compound, symmetry, case, functional, remark, result, experimental value
Pt3SiGe, Cmcm, -, DFT (PBEsol), -, ΔEf -0.6 eV atom⁻¹, -
alpha-cesium chloride, -, "(110) surface, 14.4 Å film", HSE06@PBE, -, calculated VBM–CBM gap 5.7 eV, "bulk CsCl (CsCl type, Pm-3m): band gap 8.3 eV (mostly low-temperature values)"
monoclinic Ir₃Te₅Se, Cm, -, DFT (PBEsol), -, density of states within about 0.4 eV of the Fermi energy 0.231 states/eV per atom; enthalpy of mixing ΔH_mix from the C2/m end members IrTe₂ and IrSe₂ -2.892 meV atom⁻¹, -
orthorhombic InAl₂N₃, Cmc2₁, "Zn at the Al position (site 2 of 2), 1 in 8", PBE+D3, "doubtful: the moment doesn't fit the electron count, so bands are partly filled on this k-mesh", calculated largest Eg near the Fermi energy 1.892 eV; calculated ε(lowest unoccupied) − ε(highest occupied) 0.000 eV, -
Rb2WO4, P-1, "neutral O vacancy (site 1 of 3), 28-atom cell", DFT (PBEsol), -, average outward displacement of the defect's nearest neighbors 0.283 angstrom; maximum host-atom displacement Δr_max 0.347 angstrom, -
CoB, Pnma, "(001) surface, 7.8 Å film", DFT (PBEsol), -, work function Φ 5.2 eV, -
orthorhombic Pd₂GeSi, Pmn2₁, "(100) surface, 7.0 Å film", DFT (PBEsol), -, work function Φ 4.6 eV, -
tetragonal CaAgCoAs₂, I4̄m2, "(100) surface, 6.2 Å film", DFT (PBEsol), -, density of states within about 0.2 eV of the Fermi energy 0.602 states/eV per atom, -